DFT results

formula  space group  case  theory  remark  result
AsPbPd5  No. 123  -  PET-MAD-S 1.6 (machine-learned potential)  -  isotropic shear modulus μ (Hill approximation) 42.93 GPa; aggregate Young's modulus Y (VRH) 115.8 GPa; elastic modulus C11 173.6 GPa; elastic modulus C12 115.9 GPa; elastic modulus C13 96.44 GPa; elastic modulus C33 181.7 GPa
NiOsZr6  No. 139  -  MACE-MPA-0 (machine-learned potential)  -  isotropic shear modulus μ (Hill approximation) 39.66 GPa; aggregate Young's modulus Y (VRH) 107.4 GPa; elastic modulus C11 162.4 GPa; elastic modulus C12 107.3 GPa; elastic modulus C13 103.2 GPa; elastic modulus C33 152.0 GPa
Pb5Se4Te  I4/m  -  GGA-PBEsol  -  isotropic shear modulus μ (Hill approximation) 28.56 GPa; aggregate Young's modulus Y (VRH) 72.27 GPa; elastic modulus C11 119.0 GPa; elastic modulus C12 26.54 GPa; elastic modulus C13 10.60 GPa
HgMg2Te5Zn2  No. 119  -  PET-OMat-S+D3(BJ) (machine-learned potential)  -  isotropic shear modulus μ (Hill approximation) 14.73 GPa; aggregate Young's modulus Y (VRH) 39.56 GPa; elastic modulus C11 66.48 GPa; elastic modulus C12 22.83 GPa; elastic modulus C13 35.99 GPa; elastic modulus C33 54.36 GPa
BBaNPd  No. 129  -  PET-OMat-S (machine-learned potential)  -  isotropic shear modulus μ (Hill approximation) 36.00 GPa; aggregate Young's modulus Y (VRH) 95.62 GPa; elastic modulus C11 142.8 GPa; elastic modulus C12 80.28 GPa; elastic modulus C13 63.82 GPa; elastic modulus C33 134.6 GPa
NaZnCoH6  P312  -  GGA-PBEsol  -  isotropic shear modulus μ (Hill approximation) 18.96 GPa; aggregate Young's modulus Y (VRH) 49.54 GPa; elastic modulus C11 119.4 GPa; elastic modulus C12 49.99 GPa; elastic modulus C13 17.96 GPa
Co2Lu4NiZn  No. 166  in the Sc4Co2NiZn lattice  SevenNet-l3i5 (machine-learned potential)  -  isotropic shear modulus μ (Hill approximation) 34.71 GPa; aggregate Young's modulus Y (VRH) 96.98 GPa; elastic modulus C11 200.5 GPa; elastic modulus C12 137.3 GPa; elastic modulus C13 135.6 GPa; elastic modulus C33 193.3 GPa
Ta2SnTe4  Imm2  -  PET-OMat-S (machine-learned potential)  -  isotropic shear modulus μ (Hill approximation) 21.04 GPa; aggregate Young's modulus Y (VRH) 52.69 GPa; ν (Hill average) 0.252; aggregate compressional wave velocity VP 2.811 km s⁻¹; transverse sound velocity vt of the polycrystalline aggregate 1.617 km s⁻¹; Debye temperature derived from elastic moduli 173.6 K
MnPt2  No. 62  -  MACE-MPA-0 (machine-learned potential)  -  isotropic shear modulus μ (Hill approximation) 74.52 GPa; aggregate Young's modulus Y (VRH) 198.8 GPa; ν (Hill average) 0.334; aggregate compressional wave velocity VP 4.294 km s⁻¹; transverse sound velocity vt of the polycrystalline aggregate 2.146 km s⁻¹; Debye temperature derived from elastic moduli 289.2 K
Ru3Ni2Al5  P2/m  -  PET-OMat-S (machine-learned potential)  -  isotropic shear modulus μ (Hill approximation) 107.3 GPa; aggregate Young's modulus Y (VRH) 268.1 GPa; ν (Hill average) 0.249; aggregate compressional wave velocity VP 6.725 km s⁻¹; transverse sound velocity vt of the polycrystalline aggregate 3.887 km s⁻¹; Debye temperature derived from elastic moduli 546.5 K
Ti3TaCo4Cu4  Pmm2  -  EAM (force field)  -  isotropic shear modulus μ (Hill approximation) 44.01 GPa; aggregate Young's modulus Y (VRH) 119.1 GPa; ν (Hill average) 0.353; aggregate compressional wave velocity VP 4.768 km s⁻¹; transverse sound velocity vt of the polycrystalline aggregate 2.272 km s⁻¹; Debye temperature derived from elastic moduli 321.8 K
boron monosulfide  No. 164  -  LDA  -  isotropic shear modulus μ (Hill approximation) 40.34 GPa; aggregate Young's modulus Y (VRH) 97.34 GPa; elastic modulus C11 310.7 GPa; elastic modulus C12 35.82 GPa; elastic modulus C13 9.70 GPa
Co3Hf2Y2  No. 166  -  SevenNet-0 (machine-learned potential)  doubtful: it relaxed to a cell whose proportions differ from the given one's by over 8%  isotropic shear modulus μ (Hill approximation) 20.57 GPa; aggregate Young's modulus Y (VRH) 57.11 GPa; elastic modulus C11 126.7 GPa; elastic modulus C12 87.64 GPa; elastic modulus C13 74.60 GPa; elastic modulus C33 81.65 GPa
In2OSr6  No. 225  -  MACE-MPA-0 (machine-learned potential)  -  isotropic shear modulus μ (Hill approximation) 15.28 GPa; aggregate Young's modulus Y (VRH) 38.01 GPa; elastic modulus C11 37.03 GPa; elastic modulus C12 18.59 GPa; elastic modulus C44 21.43 GPa; ν (Hill average) 0.244
Al2MgP2  No. 194  -  r²SCAN  -  isotropic shear modulus μ (Hill approximation) 50.05 GPa; aggregate Young's modulus Y (VRH) 123.8 GPa; elastic modulus C11 159.8 GPa; elastic modulus C12 42.84 GPa; elastic modulus C13 35.51 GPa; elastic modulus C33 157.0 GPa
C2Pb2Ta3Ti  No. 156  -  PET-OMat-S (machine-learned potential)  -  isotropic shear modulus μ (Hill approximation) 56.26 GPa; aggregate Young's modulus Y (VRH) 147.6 GPa; elastic modulus C11 218.6 GPa; elastic modulus C12 82.50 GPa; elastic modulus C13 100.8 GPa; elastic modulus C33 175.1 GPa